Simulation summary

Calculations on an Ir atom occupying a Sn lattice site (IrSn) in rutile tin dioxide with DD-RSH-CAM yield a d_min(Ir–O), q = 0 of 1.98 Å, an off-centre displacement of the Ir atom at charge 0 of 0.01 Å, a d_min(Ir–O), q = -1 of 2.06 Å and an off-centre displacement of the Ir atom at charge -1 of 0.01 Å.

Calculations on Ir on In's site in bixbyite In2O3 (Ia-3) (on the 8a site with 6 O neighbours at a mean 2.18 Å) with HSE yield a d_min(Ir–O), q = 0 of 2.08 Å and an off-centre displacement of the Ir atom at charge 0 of 0.00 Å.